Computed values

CuInP2S6-type monolayer of CuInP2Se6, at -2% biaxial strain, in a form with the mobile ion in the middle plane, moved towards the other metal, on the polar form's lattice | r2SCAN (remark: not checked against measurements) | energy difference ΔE vs. the polar structure 86.76 meV per 10-atom cell
CuInP2S6-type monolayer of CuGaP2S6, nonpolar reference, fully relaxed | PBEsol (remark: not checked against measurements) | energy difference ΔE vs. the polar structure 163.33 meV per 10-atom cell